Calculated properties

Compound & Symmetry & System & Method & Remark & Result \\
\hline
InGaZnO₄ in the amorphous state & - & In atom (bonded to 5 O at 2.06 to 2.34 Å), quenched structure 5, no defects & LAK on r²SCAN geometries & such values missed their lab check, which had only other elements; a learned potential made the glass & quadrupole coupling C_Q of ¹¹⁵In 193 MHz \\
clean W(110) surface & - & reaction [C2H5O]* + Mo(CO)6 → [C2H5O]Mo(CO)5* + CO at a full inhibitor layer of ethanol (bound by EtOH → C2H5O* + ½ H2; 6.7 per nm²), surface cell area 1.48 nm² & rev-vdW-DF2//r²SCAN+rVV10 & not checked against measurements; from a constrained structure, not a true saddle & transition-state energy (relative to the separated reactants) 4.60 eV; activation barrier (from the adsorbed state) 4.94 eV \\
bare (110) surface of rutile SnO₂ & - & reaction Sn* + SiCl4(g) → [1 Si in Sn's place]* + SnCl4(g) at a top Sn atom (originally bonded to 5 O), 1.29 nm² supercell & RPBE//r²SCAN+rVV10 & not checked against measurements; sensitive to the slab's thickness & reaction energy of the conversion -1.10 eV \\
free-standing (101) slab of polar orthorhombic (Pca21) ZrO₂ with 8 cation layers & - & polarization along c, 1 F⁻ adsorbed on the positive surface and 1 H⁺ on the negative surface per 37 Å² cell & HSE06 on r²SCAN+rVV10 geometries & not checked against measurements & surface energy (mean of both faces, relative to the crystal and free HF at 0 K) 1.04 J/m2; energy relative to the bulk monoclinic (P21/c) phase and free HF at 0 K 363.9 meV per cation; energy of the crystal that it was cut from relative to the bulk monoclinic (P21/c) phase 62.7 meV per cation; energy change from the bare film (per pair of charges put on the faces, taking up HF, negative if favorable) -3.410 eV \\
free-standing (011) slab of polar orthorhombic (Pca21) HfO₂ with 8 cation layers & - & polar c axis, 1 NH substituting for O per face in a 37 Å² surface cell & r²SCAN+rVV10 & not checked against measurements; it may have no barrier to the lower form; sensitive to the arrangement of H; only metastable & vacuum level at the polarization's positive face minus that at its negative face -1.29 eV \\
Si & - & N_Si, +1 charge state, excluding phonon scattering by free carriers & r²SCAN + T-matrix and Boltzmann transport & this method missed its lab check on dopants that give free carriers & threshold defect concentration (lowering the lattice thermal conductivity at 300 K by 10%) 2.3e+19 cm⁻³; threshold defect concentration (lowering the lattice thermal conductivity at 300 K by 50%) 5.9e+20 cm⁻³ \\
Ir(EtCp)(cod) adsorbed on Ir(111) precovered with 0.6 (EtCp) per nm² & - & 1.61 nm² cell, cod: 1,5-cyclooctadiene & RPBE//rev-vdW-DF2 & the same calculation in rev-vdW-DF2 missed its lab check on clean surfaces & adsorption energy (negative if bound) 0.69 eV \\
amorphous In-Ga-Zn-O (In:Ga:Zn = 2:1:1) & - & In atom (bonded to 6 O; to 5 O without the defect; 3.82 Å from the defect) at an O vacancy holding one H (charge -1; as H on metal; the missing O was bonded to 1 In, 1 Ga and 1 Zn; nearest metals Zn at 1.9 Å, In at 2.2 Å, Ga at 2.4 Å, Ga at 3.0 Å and Ga at 3.4 Å) & LAK on r²SCAN geometries & such values missed their lab check, which had only other elements; a learned potential made the glass; metals trap two of the electrons, and in HSE06 such forms are almost never as stable as charge +1; includes a lasting rearrangement of the glass & quadrupole coupling C_Q of ¹¹⁵In 257 MHz \\
hexagonal La₂O₃ & P3̄m1 & Pd_La & r²SCAN with HSE06 band edges & less sure for a partly filled d or f shell; r2SCAN misplaces the host's 4f levels; the host's gap may be too narrow & transition level above valence band (+1/-1) 1.49 eV; transition level below conduction band (+1/-1) 3.79 eV; transition level above valence band (-1/-3) 3.28 eV; transition level below conduction band (-1/-3) 2.01 eV \\
elementary step C₂H₂_ad → 2 CH_ad on Rh(111) with a N precoverage of 4.0 × 10¹⁴ atoms/cm² & - & supercell area of 1.01 nm² & rev-vdW-DF2 & the saddle has no imaginary mode on a rigid slab; DFT didn't follow the whole path & C-C distance in the transition state (breaking bond) 1.93 Å; net Bader charge on the adsorbate in the transition state -0.41 e; zero-point correction to the forward barrier -0.07 eV \\
F⁻-assisted Si–Ge bond oxidation by H₂O₂ in water for the SiH₂(GeH₃)-GeH₃ cluster model of SiGe & - & microsolvated by 3 additional waters, 1 M etchant with its components preassociated, oxidation via a stepwise route & ωB97M-V/SMD//B3LYP-D4 & this method missed its lab check & Gibbs energy of the reactant complex relative to the separated reactants (25 °C) 22.5 kJ/mol; Gibbs energy of the first transition state relative to the separated reactants (Si-O forms and H transfer, 25 °C) 72.0 kJ/mol; Gibbs energy of the intermediate relative to the separated reactants (adduct, 25 °C) 70.2 kJ/mol; Gibbs energy of the second transition state relative to the separated reactants (Ge-O forms, Si-Ge breaks, O-O breaks and H transfer, 25 °C) 107.4 kJ/mol; Gibbs energy of the product complex relative to the separated reactants (25 °C) -404.8 kJ/mol \\
tin-doped InP (F-43m) with a dopant concentration of 7.3×10²⁰ atoms/cm³ (3.7% of the indium replaced) & - & periodic dopant array, charge state q = 0, cell fixed to the undoped r2SCAN+rVV10 lattice, no SOC & r2SCAN & not checked against measurements & Fermi level above the conduction band edge (undoped host with as many electrons in rigid bands) 0.949 eV; density of states at the Fermi level (undoped host with as many electrons in rigid bands) 4.5e+21 per eV per cm³ \\
amorphous Ga2O3 & - & O atom (neighbours Ga at 1.91 Å (which has 5 O), Ga at 1.94 Å (5 O), Ga at 1.96 Å (5 O)), defect-free, quenched sample 4, 1 eV broadening, energy scale calibrated to ZnO's measured peak & LAK with a full core hole on r²SCAN geometries & not checked against measurements; a learned potential made the glass & peak cross-section of the O K-edge absorption (1st of 3 peaks) 1.29 Mb; peak cross-section of the O K-edge absorption (2nd of 3 peaks) 0.83 Mb; peak cross-section of the O K-edge absorption (3rd of 3 peaks) 0.64 Mb \\
the reaction Al(CH3)BrCl* → AlBrCl* + CH3* on Al-terminated Al3Ta(110) & - & - & RPBE//rev-vdW-DF2 & this method puts whole depositions too far uphill & reaction energy (each species adsorbed separately) 0.50 eV \\
O vacancy with added F near the amorphous HfO₂/amorphous InGaZnO₄ interface & - & 6.3 Å into the a-InGaZnO₄ from interface 1 & HSE06 & one site in one model; includes a wider rearrangement of the stack; not checked against measurements & binding energy (positive if bound) relative to interstitial F 5.0 Å into the amorphous InGaZnO4 (Fermi level at the CBM of amorphous InGaZnO4) 1.47 eV \\
Ru2Si & Pnma, no. 62 & chlorine atom occupying a ruthenium lattice site, 4c Ru position, closest atom Si at 2.44 Å & RPBE + defect scattering theory & not checked against measurements & residual resistivity in the dilute limit (averaged over directions) 66.0 μΩ cm per at.% \\
low quartz (SiO₂) & - & C_O, charge +1, spin 1/2, about C1 symmetry, nucleus: Si with 4 O at 1.59 to 1.67 Å, 2.84 Å from the atom with the most spin & HSE06 & this charge is never the stable one & net spin on the atom (in its Voronoi cell) 0.008 electrons; net p spin on the atom (in its PAW sphere) 0.001 electrons; net d spin on the atom (in its PAW sphere) 0.004 electrons \\
gas-phase ion-pair formation e⁻ + SnMe2(OH)2 → SnMe(OH)2⁺ + CH3⁻ + e⁻ & - & - & ωB97M-V//ωB97X-D3(BJ) & not checked against measurements & thermochemical threshold energy at 0 K 10.07 eV \\
SnMo6S8 & R-3 & r2SCAN structure & PBEsol + Boltzmann transport with a constant mean free path & not checked against measurements & transverse orbital magnetoresistance Δρ/ρ (averaged over three axes, with field times mean free path at 100 T nm) 2.0 %; transverse orbital magnetoresistance Δρ/ρ (averaged over three axes, with field times mean free path at 1000 T nm) 51 %; longitudinal orbital magnetoresistance Δρ/ρ (averaged over three axes, with field times mean free path at 100 T nm) 1.3 %; longitudinal orbital magnetoresistance Δρ/ρ (averaged over three axes, with field times mean free path at 1000 T nm) 26 % \\
OH⁻ formation from gaseous SiF₃(OH) by electron-induced ion-pair dissociation, leaving SiF₃⁺ & - & - & CCSD(T)//ωB97X-D3(BJ) & not checked against measurements & thermochemical threshold energy at 0 K 13.30 eV \\
the gas-phase reaction HfCpCl3 + cyclo[NHSiH2NHSiH2] → Hf(cyclo[NSiH2NHSiH2])Cl3 + CpH & - & second reactant: a molecular model of a silazane ring of two Si; surface modeled: silicon nitride & r²SCAN-D4//ωB97X-D3(BJ) & not checked against measurements; a structure keeps a stray imaginary mode & reaction enthalpy at 298 K 58.9 kJ/mol \\
gas-phase dissociative ionization e⁻ + InMe2(NMe2) → InMe2 + NMe2⁺ + 2 e⁻ & - & - & r²SCAN-D4//ωB97X-D3(BJ) & not checked against measurements; a ground state's spin is unsure; the ion is taken intact, though it has a lower isomer & thermochemical threshold energy at 0 K 11.04 eV \\
dissociative ionization of gaseous GeCl₂I₂ into GeCl₂I + I⁺ + 2 e⁻ by electron impact & - & - & r²SCAN-D4//ωB97X-D3(BJ) & not checked against measurements & thermochemical threshold energy at 0 K 12.71 eV \\
isolated F adatom on an unsupported hBN monolayer & - & - & r²SCAN+rVV10 + spin-orbit coupling & depends on the cell's size; such values missed their lab check & transition level above valence band (+1/0) -0.49 eV; transition level relative to the vacuum level (+1/0) -6.53 eV \\